First-principles data

crystal; symmetry; system; method; result
Ti₂NbC; -; (100)-cut slab, approximately 10 Å thick, indexed in the ordered unit cell, with Al on the outermost Ti sites; DFT-HSE06; electronic density of states near the Fermi level (within about 0.2 eV) 0.500 states/eV per atom
HfVPd₃Te₁₀; P1; neutral Te monovacancy (site 9 of 10), 30 atoms per supercell; DFT (LDA); "electronic density of states near the Fermi level (within about 0.4 eV) 0.527 states/eV per atom; spin polarisation of the electronic states near the Fermi level 12.20 %; net spin magnetization integrated over the cell 1.119 μB; highest spin moment of any atom 0.704 μB"
BaZn₃Ga; I4mm; -; DFT-PBEsol; electronic density of states near the Fermi level (within about 0.4 eV) 0.565 states/eV per atom
VMo₂; Cmcm; -; DFT-r2SCAN; electronic density of states near the Fermi level (within about 0.4 eV) 0.570 states/eV per atom
Zr₆VGa₂; P-62m; -; DFT-PBEsol; "C33 118.9 GPa; C44 50.59 GPa; polycrystalline Poisson's ratio ν (Hill average) 0.343; polycrystalline longitudinal sound velocity 4.859 km/s; shear sound speed (polycrystalline) 2.377 km/s; elastic Debye temperature θ_D 294.0 K"
MoSn2O6; P42/mnm; (001) surface, 4.9 Å film; DFT-HSE06; magnetic moment 0.22 Bohr magnetons per atom
CaPdSnGe; Cmc2₁; -; DFT-r2SCAN; "theoretical density 6.588 g cm⁻³; mean NN distance 2.765 angstrom; a-axis lattice constant 4.406 angstrom; length of lattice vector b 10.99 angstrom; unit-cell edge length c 7.032 angstrom; mean bond length at the Sn site for 12-fold coordination 3.141 angstrom"
La2Ni3Si2; C2/m; (001) surface, 11.9 Å film; HISS+SOC; electron work function 3.62 eV
In5Ga2As7; Cm; Zn substituting for In (site 4 of 5), 1 in 15; DFT-r2SCAN; calculated energy separation between the highest filled and lowest empty states 0.000 eV
IrAg₂NiAl₄; Fmm2; -; DFT-r2SCAN; calculated energy band gap 0.00 eV
TaIr₈(1 0 0) surface; I4/mmm; film 8.2 angstroms in thickness; DFT-PBEsol; surface energy σ 3.40 J m-2
CaPt3Si; I4mm; (100) surface, 6.0 Å film; HSE03; surface energy σ 1.41 J m-2